First-principles data

DFT-PBE gives a (110) slab of chalcopyrite copper indium diselenide (8.3 Å thick film) a mean distance to the nearest neighbour of 2.444 Å, a distance between the film's outermost nuclei of 6.733 Å and a shortest distance between two atoms of 2.345 Å.